Within DFT (PBE), tetragonal Co4 Fe5 Pd1 (#123) is found to have a largest on-site spin moment of 2.891 μ_B.

Within r2SCAN meta-GGA, a sheet of Cl6 Ir1 Ru1 (uniaxial ε = +2% along the shortest lattice translation) is found to have a largest on-site spin moment of 0.772 μ_B.